At the HSE06 level, Hf/C co-substituted wurtzite Al$_{0.67}$Sc$_{0.33}$N (8.33% of cation sites Hf, 8.33% of anion sites C) (no applied stress, one SQS realization with cell contents Al$_{28}$Sc$_{16}$Hf$_{4}$C$_{4}$N$_{44}$, uniformly poled (one domain)) (remark: not checked against measurements) shows an elastic stiffness constant C$_{11}$ of 299 GPa, an elastic stiffness constant C$_{12}$ of 157 GPa, an elastic stiffness constant C$_{13}$ of 134 GPa, an elastic stiffness constant C$_{33}$ of 180 GPa and an elastic stiffness constant C$_{44}$ of 112 GPa. According to LDA, Hf$_{0.5}$Zr$_{0.5}$O$_{2}$ (polar orthorhombic, No. 29) doped with Ba and Nb on 6.25% and 12.5% of the cation sites respectively (fully relaxed (zero stress), one Hf$_{13}$Zr$_{13}$Nb$_{4}$Ba$_{2}$O$_{64}$ SQS realization, single ferroelectric domain, Voigt axes 1 ∥ long lattice vector and 3 ∥ P counted from fluorite) (remark: not checked against measurements) has an elastic stiffness constant C$_{11}$ of 355 GPa, an elastic stiffness constant C$_{22}$ of 347 GPa, an elastic stiffness constant C$_{33}$ of 335 GPa, an elastic stiffness constant C$_{23}$ of 125 GPa, an elastic stiffness constant C$_{13}$ of 115 GPa and an elastic stiffness constant C$_{12}$ of 149 GPa. At the r2SCAN level, polar orthorhombic (Pca21) HfO2 with Sr on 3.12% of the cation sites and Ta on 6.25% of the cation sites (stress-free, one quasi-random Hf29Ta2SrO64 cell, single domain, axis 1 the long one and 3 along the polarization as counted from fluorite) (remark: not checked against measurements) shows an elastic stiffness constant C$_{11}$ of 363 GPa, an elastic stiffness constant C$_{22}$ of 402 GPa, an elastic stiffness constant C$_{33}$ of 391 GPa, an elastic stiffness constant C$_{23}$ of 131 GPa, an elastic stiffness constant C$_{13}$ of 106 GPa and an elastic stiffness constant C$_{12}$ of 141 GPa. At the r2SCAN level, cation–anion codoped Pca2₁ HfO$_{2}$ (Al on 3.12% of cation sites, H on 1.56% of anion sites) (fully relaxed (zero stress), one Hf$_{31}$AlO$_{63}$H SQS realization, single ferroelectric domain, Voigt axes 1 ∥ long lattice vector and 3 ∥ P counted from fluorite) (remark: not checked against measurements) shows an elastic stiffness constant C$_{11}$ of 366 GPa, an elastic stiffness constant C$_{22}$ of 405 GPa, an elastic stiffness constant C$_{33}$ of 399 GPa, an elastic stiffness constant C$_{23}$ of 130 GPa, an elastic stiffness constant C$_{13}$ of 105 GPa and an elastic stiffness constant C$_{12}$ of 138 GPa. At the r2SCAN level, polar Pca2₁ ZrO$_{2}$ containing Ga on 12.5% of cation sites together with compensating O-site vacancies on 3.12% of O sites (single-domain (111) epitaxial film at 0% in-plane biaxial strain, single Zr$_{28}$Ga$_{4}$O$_{62}$ SQS, 1 ∥ long axis, 3 ∥ polarization defined relative to the fluorite phase) (remark: not checked against measurements; the polar phase is strongly distorted) shows an elastic stiffness constant C$_{11}$ of 281 GPa, an elastic stiffness constant C$_{22}$ of 354 GPa, an elastic stiffness constant C$_{33}$ of 362 GPa, an elastic stiffness constant C$_{23}$ of 125 GPa, an elastic stiffness constant C$_{13}$ of 85 GPa and an elastic stiffness constant C$_{12}$ of 119 GPa. At the HSE06 level, Hf$_{0.5}$Zr$_{0.5}$O$_{2}$ (polar orthorhombic, No. 29) doped with Y and Mo on 12.5% and 6.25% of the cation sites respectively (fully relaxed (zero stress), one Hf$_{13}$Zr$_{13}$Y$_{4}$Mo$_{2}$O$_{64}$ SQS realization, single ferroelectric domain, Voigt axes 1 ∥ long lattice vector and 3 ∥ P counted from fluorite) (remark: not checked against measurements) shows an elastic stiffness constant C$_{11}$ of 253 GPa, an elastic stiffness constant C$_{22}$ of 356 GPa, an elastic stiffness constant C$_{33}$ of 356 GPa, an elastic stiffness constant C$_{23}$ of 111 GPa, an elastic stiffness constant C$_{13}$ of 66 GPa and an elastic stiffness constant C$_{12}$ of 96 GPa. At the LDA level, ZnO (wurtzite), Na content 8.33% and B content 8.33% of cation sites (no applied stress, one SQS realization with cell contents Zn$_{40}$Na$_{4}$B$_{4}$O$_{48}$, uniformly poled (one domain)) (remark: not checked against measurements) shows an elastic stiffness constant C$_{11}$ of 175 GPa, an elastic stiffness constant C$_{12}$ of 105 GPa, an elastic stiffness constant C$_{13}$ of 98 GPa, an elastic stiffness constant C$_{33}$ of 190 GPa and an elastic stiffness constant C$_{44}$ of 36 GPa. According to HSE06, Hf$_{0.5}$Zr$_{0.5}$O$_{2}$ (polar orthorhombic, No. 29) doped with Sc and W on 12.5% and 6.25% of the cation sites respectively (fully relaxed (zero stress), one Hf$_{13}$Zr$_{13}$Sc$_{4}$W$_{2}$O$_{64}$ SQS realization, single ferroelectric domain, Voigt axes 1 ∥ long lattice vector and 3 ∥ P counted from fluorite) (remark: not checked against measurements) has an elastic stiffness constant C$_{11}$ of 285 GPa, an elastic stiffness constant C$_{22}$ of 375 GPa, an elastic stiffness constant C$_{33}$ of 378 GPa, an elastic stiffness constant C$_{23}$ of 116 GPa, an elastic stiffness constant C$_{13}$ of 70 GPa and an elastic stiffness constant C$_{12}$ of 103 GPa.